Computed values

| Compound | Space group | Case | Method | Remark | Result |
|---|---|---|---|---|---|
| S$_{4}$Sn$_{3}$Te$_{4}$V | No. 156 | - | TPSS | - | electronic density of states near the Fermi level (within about 0.4 eV) 0.437 states/eV per atom; spin polarization near E$_{F}$ 31.37 %; largest local magnetic moment (spin contribution) 1.394 Bohr magnetons |
| niobium disulfide | No. 187 | in the NbSe$_{2}$ lattice | r2SCAN+D3(BJ) | - | electronic density of states near the Fermi level (within about 0.4 eV) 0.724 states/eV per atom |
| AgAu$_{2}$Pd$_{3}$Sn$_{8}$ | No. 6 | - | hybrid DFT (HSE06) | - | electronic density of states near the Fermi level (within about 0.4 eV) 0.313 states/eV per atom |
| Ag2CuIn9 | C2/m | - | rev-vdW-DF2 | - | electronic density of states near the Fermi level (within about 0.4 eV) 0.381 states/eV per atom |
| Li2Se2SbPS2 | Pm | on the lattice of Li2Se2AsPS2 | MGGAC | - | electronic density of states near the Fermi level (within about 0.4 eV) 0.044 states/eV per atom |
| Ge$_{5}$Ni$_{4}$V$_{2}$ | No. 72 | ε_[100] = +1%, uniaxial | DFT (r2SCAN) | - | electronic density of states near the Fermi level (within about 0.4 eV) 0.640 states/eV per atom; E(ε) − E(0) 0.839 meV per atom; uniaxial stress (tension positive) 2.001 GPa |
| Hf2CrSi2 | C2/m | no spin | DFT (r2SCAN) | - | electronic density of states near the Fermi level (within about 0.4 eV) 0.679 states/eV per atom; energy relative to the FM-initialized state 213.5 meV per Cr atom |
| Ga$_{2}$MnNi$_{3}$ | No. 164 | 120° spiral spin structure | DFT (PBEsol) | - | electronic density of states near the Fermi level (within about 0.4 eV) 0.633 states/eV per atom; largest local magnetic moment (spin contribution) 3.285 Bohr magnetons |
| diiron silicide | No. 123 | non-spin-polarized | r2SCAN-L | - | electronic density of states near the Fermi level (within about 0.4 eV) 1.120 states/eV per atom |
| Ge$_{3}$V$_{5}$ | No. 193 | under uniaxial strain of +2% in the [1$\bar{1}$00] direction, other dimensions fixed | DFT (PBEsol) | - | electronic density of states near the Fermi level (within about 0.4 eV) 0.989 states/eV per atom; spin polarization near E$_{F}$ 2.78 %; largest local magnetic moment (spin contribution) 0.487 Bohr magnetons; E(ε) − E(0) 3.992 meV per atom; uniaxial stress (tension positive) 5.182 GPa |
| CoCu11 | C2/m | +3% biaxial strain in the (010) plane | hybrid DFT (HSE06) | - | electronic density of states near the Fermi level (within about 0.4 eV) 0.238 states/eV per atom; spin polarization near E$_{F}$ -4.72 %; largest local magnetic moment (spin contribution) 2.005 Bohr magnetons |
| V3RhGaTe8 | R3m | - | DFT (r2SCAN) | - | electronic density of states near the Fermi level (within about 0.4 eV) 0.406 states/eV per atom; spin polarization near E$_{F}$ 55.42 %; largest local magnetic moment (spin contribution) 1.708 Bohr magnetons |
| AsB$_{2}$Ga$_{2}$In$_{2}$Sb$_{5}$ | No. 25 | - | MS-PBEl | - | electronic density of states near the Fermi level (within about 0.4 eV) 0.046 states/eV per atom |
| Ti3C2Si | P63/mmc | +2% biaxial strain in the (10-10) plane | DFT (r2SCAN) | - | electronic density of states near the Fermi level (within about 0.4 eV) 0.314 states/eV per atom; E(ε) − E(0) 12.50 meV per atom; average in-plane normal stress (+ tensile, − compressive) 8.007 GPa |
| AsIn$_{3}$Sb$_{2}$ | No. 164 | ε_[0001] = +0.8%, uniaxial | DFT (r2SCAN) | - | electronic density of states near the Fermi level (within about 0.4 eV) 0.494 states/eV per atom; E(ε) − E(0) 0.307 meV per atom; uniaxial stress (tension positive) 0.447 GPa |
| ZrCoGe | Pnma | +2% uniaxial strain along [010] | DFT (r2SCAN) | - | electronic density of states near the Fermi level (within about 0.4 eV) 0.688 states/eV per atom; E(ε) − E(0) 3.948 meV per atom; uniaxial stress (tension positive) 3.883 GPa |
| CoPd$_{3}$Pt$_{12}$ | No. 123 | - | SOGGA | - | electronic density of states near the Fermi level (within about 0.4 eV) 1.424 states/eV per atom; spin polarization near E$_{F}$ -11.88 %; largest local magnetic moment (spin contribution) 2.068 Bohr magnetons |
| SSe$_{6}$TeTi$_{4}$ | No. 1 | - | mBEEF | - | electronic density of states near the Fermi level (within about 0.4 eV) 0.280 states/eV per atom |
| C$_{2}$Hf$_{3}$In$_{2}$Zr | No. 187 | - | DFT (r2SCAN) | - | electronic density of states near the Fermi level (within about 0.4 eV) 0.275 states/eV per atom; energy difference ΔE with respect to the P3m1 ordered configuration 0.051 meV per atom |
| copper manganite | No. 227 | up-up-down-down magnetic structure | WC | - | electronic density of states near the Fermi level (within about 0.4 eV) 0.633 states/eV per atom; largest local magnetic moment (spin contribution) 2.240 Bohr magnetons; energy difference ΔE with respect to the FM-initialised solution 94.96 meV per Mn atom |
| Ni$_{2}$Si$_{2}$TiW | No. 11 | at p = 2.5 GPa | DFT (r2SCAN) | - | electronic density of states near the Fermi level (within about 0.4 eV) 0.582 states/eV per atom |
| C$_{12}$H$_{12}$Br$_{4}$CuN$_{2}$ | No. 2 | - | r2SCAN+rVV10 | doubtful: a missing or small moment may come from starting with too little spin, or none | electronic density of states near the Fermi level (within about 0.4 eV) 0.086 states/eV per atom |
| Ru6Ag6CuNi3 | Fmm2 | - | HSEsol | - | electronic density of states near the Fermi level (within about 0.4 eV) 0.597 states/eV per atom |
| HfN$_{4}$VZr$_{2}$ | No. 8 | - | N12 | - | electronic density of states near the Fermi level (within about 0.4 eV) 0.431 states/eV per atom; largest local magnetic moment (spin contribution) 1.002 Bohr magnetons |
| Co$_{6}$W$_{7}$ | No. 166 | +2.4% biaxial strain in (10$\bar{1}$0), no Poisson relaxation | DFT (r2SCAN) | - | electronic density of states near the Fermi level (within about 0.4 eV) 0.871 states/eV per atom; E(ε) − E(0) 31.47 meV per atom; average in-plane normal stress (+ tensile, − compressive) 15.31 GPa |
| Ag$_{10}$AlCd | No. 12 | (010)-plane biaxial strain: -1.5% | DFT (PBEsol) | - | electronic density of states near the Fermi level (within about 0.4 eV) 0.275 states/eV per atom; E(ε) − E(0) 3.929 meV per atom; average in-plane normal stress (+ tensile, − compressive) -2.612 GPa |
| Al$_{2}$In$_{4}$N$_{3}$Sb$_{3}$ | No. 156 | at p = 1 GPa | DFT-LDA | - | electronic density of states near the Fermi level (within about 0.4 eV) 0.358 states/eV per atom |
| S$_{6}$Se$_{4}$Sn$_{4}$V | No. 156 | - | rVV10 | - | electronic density of states near the Fermi level (within about 0.4 eV) 0.281 states/eV per atom; spin polarization near E$_{F}$ 61.46 %; largest local magnetic moment (spin contribution) 1.382 Bohr magnetons |
| C$_{6}$H$_{8}$N$_{8}$Se$_{8}$ | No. 12 | at p = 3 GPa | HSE06+D3(BJ) | - | electronic density of states near the Fermi level (within about 0.4 eV) 0.104 states/eV per atom |
| NbS$_{2}$Se$_{6}$Sn$_{3}$ | No. 10 | under uniaxial strain of -1.5% in the [001] direction, other dimensions fixed | r2SCAN+rVV10 | - | electronic density of states near the Fermi level (within about 0.4 eV) 0.224 states/eV per atom; E(ε) − E(0) 2.207 meV per atom; uniaxial stress (tension positive) -1.821 GPa |
| Ni$_{2}$ScSi$_{3}$ | No. 139 | - | hybrid DFT (HSE06) | - | electronic density of states near the Fermi level (within about 0.4 eV) 0.325 states/eV per atom |
| BaS$_{6}$Ta$_{4}$ | No. 123 | - | DFT (PBEsol) | - | electronic density of states near the Fermi level (within about 0.4 eV) 0.315 states/eV per atom; Voigt–Reuss–Hill shear modulus 70.43 GPa; Hill Young's modulus E$_{H}$ 175.5 GPa; C$_{11}$ 302.6 GPa; C$_{12}$ 45.52 GPa; C$_{13}$ 54.05 GPa |